Computed values

With r2SCAN, we obtain for HfFeIrIn in F-43m a number of electrons in occupied 5d states per Hf atom of 3.1, an EF-referenced center of mass of the occupied Hf 5d partial DOS of -2.73 eV, a number of electrons in occupied 3d states per Fe atom of 6.8, an EF-referenced center of mass of the occupied Fe 3d partial DOS of -2.13 eV, a number of electrons in occupied 5d states per Ir atom of 8.0 and an EF-referenced center of mass of the occupied Ir 5d partial DOS of -2.96 eV.